HfAuZn (P6_3/mmc) by DFT (r2SCAN) => states at the Fermi level 0.51 per eV per atom